Simulation summary

With PET-OMat-S (machine-learned potential), we obtain for BaSrC4N4S4 in C2 a formation energy of -0.6 eV/atom.